Computed values

At the DFT-r2SCAN level, the tetragonal TiNb(110) surface in P4/mmm (9.7 Å film) shows a density of electronic states g(E) within roughly 0.2 eV on either side of the Fermi level of 1.490 states/eV per atom.

At the DFT-HSE06 level, orthorhombic Ru₃Co₂Cu in Amm2 shows a density of electronic states g(E) within roughly 0.2 eV on either side of the Fermi level of 0.544 states/eV per atom, a spin polarization P close to the Fermi level of -10.70 % and a maximum local spin moment of 2.152 Bohr magnetons.

At the rev-vdW-DF2 level, La2Pd2Ge in P4/mbm shows a density of electronic states g(E) within roughly 0.2 eV on either side of the Fermi level of 0.637 states/eV per atom.

According to r2SCAN+D3(BJ)-ATM, a free-standing 2D crystal of orthorhombic MoReS₃Te in Pmn2₁ (4 layers) (remark: doubtful: the differences between the cells may be largely numerical noise or rounding) has a density of electronic states g(E) within roughly 0.2 eV on either side of the Fermi level of 0.625 states/eV per atom.

At the DFT-r2SCAN level, tetragonal Mg₅Sc₄ in I4/mmm shows a density of electronic states g(E) within roughly 0.2 eV on either side of the Fermi level of 1.078 states/eV per atom.

According to DFT-HSE06, tetragonal V₂MoAu in P4/mmm has a density of electronic states g(E) within roughly 0.2 eV on either side of the Fermi level of 0.813 states/eV per atom and a ⟨v_F⟩ of 3.455 10⁵ m/s.

According to DFT-r2SCAN, the rhombohedral Ag₂Cu₄Al(112̄0) surface in R3m (6.8 Å film) (remark: doubtful) has a density of electronic states g(E) within roughly 0.2 eV on either side of the Fermi level of 0.185 states/eV per atom.

At the r2SCAN+rVV10 level, the tetragonal ZrNi₄P₂(001) surface in P4₂/mnm (7.1 Å film) shows a density of electronic states g(E) within roughly 0.2 eV on either side of the Fermi level of 0.713 states/eV per atom.

At the DFT-r2SCAN level, the (100) surface of ScZr2In3 in Cmmm (4.4 Å film) shows a density of electronic states g(E) within roughly 0.2 eV on either side of the Fermi level of 1.522 states/eV per atom.

At the r2SCAN+D3(BJ) level, a free-standing 2D crystal of orthorhombic TaMoS₃Se in Pmc2₁ (2 layers) shows a density of electronic states g(E) within roughly 0.2 eV on either side of the Fermi level of 0.382 states/eV per atom.

At the WC level, the hexagonal TiVMo₂N₄(112̄0) surface in P6̄m2 (7.0 Å film) shows a density of electronic states g(E) within roughly 0.2 eV on either side of the Fermi level of 0.564 states/eV per atom.

According to r2SCAN+rVV10, the hexagonal ScZr₂Zn₆(101̄0) surface in P6/mmm (6.4 Å film) has a density of electronic states g(E) within roughly 0.2 eV on either side of the Fermi level of 0.867 states/eV per atom.

According to DFT-PBEsol, the hexagonal Ti₃Sn(101̄1) surface (6.9 Å film) has a density of electronic states g(E) within roughly 0.2 eV on either side of the Fermi level of 1.460 states/eV per atom.

According to DFT-PBEsol, the (10-10) surface of ReB2-type RuB2 in P63/mmc (5.0 Å film) (remark: doubtful) has a density of electronic states g(E) within roughly 0.2 eV on either side of the Fermi level of 0.322 states/eV per atom.

At the optPBE-vdW level, the hexagonal Au₂Cu₃In(101̄0) surface in P6̄2m (17.0 Å film) (remark: doubtful: the cells may differ in a second way, such as a distortion that only some of them made, so their differences needn't come from the stated change) shows a density of electronic states g(E) within roughly 0.2 eV on either side of the Fermi level of 0.287 states/eV per atom.

At the DFT (LDA) level, the trigonal PtCu₂(101̄0) surface in P3̄m1 (11.6 Å film) shows a density of electronic states g(E) within roughly 0.2 eV on either side of the Fermi level of 0.495 states/eV per atom.